First-principles data

hydroxylated m-HfO2(-111) with terminal and bridging OH coverages of 2.3 and 2.3 nm⁻², Hf atom (bonded to 12 C) of intact adsorbed HfCp2Me2, coverage 0.76 per nm² by r²SCAN ΔSCF on r²SCAN+rVV10 geometries (remark: not checked against measurements; less sure for a transition metal in a compound) => core-level Hf 4f7/2 binding-energy shift (relative to Hf bonded to 12 C in gaseous HfCp2Me2) 0.05 eV, initial-state part of the Hf 4f7/2 shift (relative to Hf bonded to 12 C in gaseous HfCp2Me2) 1.00 eV, final-state (screening) part of the Hf 4f7/2 shift (relative to Hf bonded to 12 C in gaseous HfCp2Me2) -0.95 eV